| Formula | Case | Functional | Minimum nonbonded C(ads)···S(surf) distance [angstrom] |
|---|---|---|---|
| hexafluorobutadiene adsorbed on a free monolayer of MoS2, with one top S in 16 missing | coverage 0.72 per nm², intact | r2SCAN+rVV10 | 3.36 |